Computed values

At the PBEsol level, Al2O3: α-Al2O3 with 1 Al, 1 F and 2 N added, and 3 O removed, in charge state +2, structure 1a944a shows an energy from the start of -2.67 eV.
At the r2SCAN level, orthorhombic SrMgHfO₄ (No. 26) shows a density of 6.81 g/cm³ and a cohesive energy of 6.36 eV/atom.
At the RPBE level, the (0 0 1) tetragonal YRh₂Si₂ surface (No. 139) shows an adsorption energy of N by RPBE of -1.24 eV.
According to r2SCAN+U, cubic lead manganite (PbMnO₃) (No. 221) has an energy of formation of -1.55 eV per atom.
At the r2SCAN level, the (01-12) rhombohedral Li₂Al₃SbO₈ surface (No. 166) (another cut) shows a surface energy of 1.81 J/m².
According to r2SCAN, tetragonal LaPt₂Al₂ (No. 139) has a net moment of 0.00 μB per atom.
According to HSE06, SrSnSe2 (Pmn21) has a theoretical least direct gap of 1.07 eV.
According to r2SCAN+rVV10, tetragonal tantalum phosphide (TaP) (No. 109) has a density of 11.26 g/cm³, an energy above competing phases of -189 meV/atom, a cohesive energy of 6.99 eV/atom and a states at Fermi level of 0.04 per eV per atom. As measured, TaP (I41md) has a density of 11.1 g/cm³.